crystal  space group  system  theory  remark  result
monoclinic HfS4Sn  #12  point defect Al_Sn, 25% Al doping  vdW-DF  doubtful  density of states within about 0.4 eV of the Fermi energy 0.267 states/eV per atom
monoclinic AsBrSb4Te4  #8  -  vdW-DF-cx  doubtful: the gap is so narrow that the bands may be inverted  electron band mass 0.22 m_e
trigonal MoN2Ti  #156  point defect Bi_Mo (site 1 of 2), 1-in-8 replacement  PBEsol  -  density of states within about 0.4 eV of the Fermi energy 0.472 states/eV per atom
B2 NiMn  Pm-3m  (110) surface, 4.1 Å film  PBEsol  -  density of states within about 0.2 eV of the Fermi energy 0.667 states/eV per atom; spin polarisation near the Fermi level -11.75 %; maximum local spin moment 3.529 μB
W3AlC2  P63/mmc  -  LDA  -  formation energy 0.1 eV/atom
In4TeSeS2  Cm  sheet, 2 layers  SevenNet-l3i5+D3(BJ) (machine-learned potential)  -  cleaving energy 0.2 J/m^2
monoclinic ordered Al1.5Ga0.5NP  #6  -  MACE-MPA-0 (machine-learned potential)  -  GH 48.56 GPa; modulus of elasticity (Hill average) 126.0 GPa; highest Gamma-point phonon wavenumber of the calculated cell 556.3 cm^-1; mixing energy relative to Ga2NP and Al2NP in the Pmn21 structure 22.51 meV per atom; Voigt-Reuss-Hill Poisson ratio ν_VRH 0.298; Vickers hardness (empirical model) 7.332 GPa
orthorhombic GeO6Si2  #21  -  PBEsol  -  electron band mass 0.54 m_e
orthorhombic Ni3Sb  -  (1 0 0) face, t_film = 6.4 Å  vdW-DF2  doubtful  density of states within about 0.2 eV of the Fermi energy 0.944 states/eV per atom
monoclinic Al3AsInN2P  #6  -  r2SCAN  doubtful: it includes the strain energy of another functional's geometry  formation energy -0.6 eV/atom
CdPSe3  R-3  sheet, 1 layer  PBEsol+D3  -  CBM depth below vacuum 4.2 eV
tetragonal Al2CuRu  #123  (1 1 0) face, t_film = 6.4 Å  r2SCAN  -  surface energy per unit area 1.8 J/m^2